Calculated properties

Formula	Symmetry	System	Functional	Calculated widest DOS gap near the Fermi level EF [eV]	Calculated energy of the lowest unoccupied state relative to the highest occupied state [eV]
As2 Ca3 P1	P6̄2m	neutral point defect V_Ca (site 2 of 2), periodic cell with 36 atoms	SCAN+rVV10	0.205	0.000